PBE gives TiMoSi4 (space group F222) a lattice parameter along the a axis of 4.693 Å, a b lattice parameter of 8.281 Å, a unit-cell edge length c of 8.583 Å, a calculated density of 5.101 g/cm³, an avg. NN distance rNN of 2.522 Å and a minimum distance between any two atoms of 2.500 Å.

r2SCAN gives neutral antisite tin on the sulfur sublattice (SnS) (next to 3 Sn) in HfSnS2Se2 (space group P3m1) (24-atom supercell, referenced to the pure elements) (remark: doubtful: it includes the strain energy of another functional's geometry) an energy of formation of 2.58 eV.

LDA gives the TiAlO3 (11-20) surface (space group R3c) (9.8 Å thin film) an avg. NN distance rNN of 1.852 Å, a separation of the film's two opposite outermost atomic planes of 9.082 Å and a minimum distance between any two atoms of 1.772 Å.

rev-vdW-DF2 predicts that PbSnI6 (space group R3) has a direction-averaged hole mass mh (harmonic mean) of 0.924 m_0.

LDA gives ZrTiSi4 (space group F222) an electronic density of states near the Fermi level (within about 0.4 eV) of 0.363 states/eV per atom.

HSEsol predicts that InSc2GaAl2N6 (space group Cm) (remark: doubtful: it includes the strain energy of another functional's geometry) has an excess enthalpy over a mechanical mixture of Cm InGa3Al2N6 and Cm InSc3Al2N6 of 25.34 meV/atom.

r2SCAN predicts that cubic CsPbBr3 (space group Pm-3m) has an E_f of -1.59 eV atom⁻¹.

SevenNet-l3i5 (machine-learned potential) gives the VNbO4 (100) surface (space group P-42_1m) (9.4 Å thin film) a specific surface energy of 0.93 J m⁻².

LDA predicts that Pb substituting for Sb in half-Heusler TiCoSb (space group F-43m) (1 in 8) has a theoretical largest Eg near the Fermi energy of 0.991 eV and a theoretical E_LUMO − E_HOMO of 0.000 eV.

PBE predicts that arsenic-site germanium (GeAs) in lutetium arsenate (space group I4_1/amd) (site fraction 1/8) has a total spin moment per cell of 1 μ_B and a highest spin magnetic moment among all atomic sites of 0.172 μ_B.

PBEsol predicts that YInAlN3 (space group P3m1) has a lattice parameter along the a axis of 3.232 Å, a unit-cell edge length c of 7.783 Å, a calculated density of 6.430 g/cm³, an avg. NN distance rNN of 2.235 Å and an average distance d_avg from Y to the 6 nearest atoms of 2.339 Å.

rev-vdW-DF2 predicts that the hcp rhodium (11-20) surface (6.8 Å thin film) has a WF of 4.46 eV. In experiments on Rh (phase not stated), the work function is 4.8 eV (Richardson constant also fitted, thermionic emission).

PBEsol gives silicon-site arsenic (AsSi) (next to 2 Ni, 3 Si and 4 Ta) in Ta3NiSi4 (space group Pm) (12.5% As substitution) an electronic density of states near the Fermi level (within about 0.4 eV) of 0.502 states/eV per atom.

PBE gives Pb2MoWO8 (space group I-4) a vL (polycrystal) of 3.627 km/s, a shear sound speed (polycrystalline) of 1.775 km/s and an elastic-constant Debye temperature TD of 237.4 K.

HSE06 predicts that the SnSi3C4 (11-20) surface (space group P3m1) (8.1 Å thin film) has a theoretical smallest direct gap of 0.994 eV.

r2SCAN gives a (001)-oriented film of Ti2Ag (~12 Å thick) a WF of 3.97 eV.

PBE predicts that a (001) film of NiO (about 8 Å thick, with Mg for the outermost Ni) has an electronic density of states near the Fermi level (within about 0.2 eV) of 0.130 states/eV per atom, a spin polarisation of the electronic states near the Fermi level of 1.17 % and a highest spin magnetic moment among all atomic sites of 1.522 μ_B.

PBE predicts that aluminum (space group Fm-3m) has a lattice parameter along the a axis of 4.041 Å. Experiment gives Al (Fm-3m) a = 4.05 Å (fcc, 298 K, X-ray diffraction).

PBEsol gives arsenic-site phosphorus (PAs) in Li2BiAsO6 (space group R3) (site fraction 1/4) a lattice parameter along the a axis of 5.158 Å, a unit-cell edge length c of 14.09 Å, a mean dopant-site bond length (CN = 6) of 1.740 Å and a relative change in volume per atom of -1.565 %.

r2SCAN+D3(BJ)-ATM predicts that the Cu2GaAlO4 (11-20) surface (space group P-3m1) (5.9 Å thin film) has a specific surface energy of 1.40 J m⁻².

r2SCAN gives the Si3C2Ge (100) surface (space group Imm2) (9.7 Å thin film) an E_vac − E_VBM of 5.47 eV.

PBE gives iron-site zinc (ZnFe) in FeCoNi (space group I4mm) (site fraction 1/9) a lattice parameter along the a axis of 2.495 Å, a unit-cell edge length c of 10.83 Å, a mean dopant-site bond length (CN = 12) of 2.549 Å and a relative change in volume per atom of 0.305 %.

PBEsol gives a neutral vacancy on the oxygen sublattice (v_O) (1-fold site) in α-VSO5 (28-atom host supercell) (remark: doubtful: two programs disagree under PBEsol) a highest spin magnetic moment among all atomic sites of 1.251 μ_B.

PBEsol predicts that neutral antisite silicon on the tungsten sublattice (SiW) (next to 4 Ge and 6 Si) in WGeSi (space group Cmmm) (36-atom host supercell) has a mean radial displacement of the defect's first coordination shell (positive outward) of 0.035 Å and a largest displacement of a host atom of 0.055 Å.

PBE gives a (111)-oriented film of silver (around 10 angstroms thick, outermost silver swapped out for aluminum) a WF of 4.23 eV.

PBEsol predicts that the (010) surface of MgFeF4 (space group Cmmm) (3.4 Å film) has a specific surface energy of 0.80 J m⁻².

PBE predicts that InGaNAs (space group P3m1) has an E_f of 0.22 eV atom⁻¹.

r2SCAN+D3(BJ) predicts that a sheet of Sb6SSe2Te6 (space group Cm) (2 layers) (remark: doubtful) has an E_vac − E_VBM of 4.48 eV.

HSE06 predicts that 2H-barium manganite (space group P6_3/mmc) has a theoretical band gap of 2.81 eV.

PBE gives rock-salt LuS (space group Fm-3m) an electronic density of states near the Fermi level (within about 0.4 eV) of 0.409 states/eV per atom.

rev-vdW-DF2 gives the (10-10) surface of TaMoN2 (space group P-3m1) (9.9 Å film) a WF of 4.51 eV.

r2SCAN gives wurtzite magnesium telluride a theoretical band gap of 3.20 eV. Measurements on it find a band gap of 3.49 eV (β, wurtzite, direct).